## MgNi2Sn [Fm-3m]
PBEsol + Boltzmann transport with electron-phonon scattering results
remark: the same calculation in r2SCAN missed its lab check
phonon-limited resistivity at 295 K: 8.12 μΩ cm
electron mean free path at 295 K, as ρλ over the phonon-limited resistivity: 10.0 nm

## Ca2Pd3Ge [R-3m]
RPBE + Boltzmann transport results
remark: the same calculation in r2SCAN missed its lab check
phonon-limited resistivity at 295 K (along a): 19.6 μΩ cm
phonon-limited resistivity at 295 K (along c): 9.54 μΩ cm
phonon-limited resistivity at 295 K (averaged over directions): 14.5 μΩ cm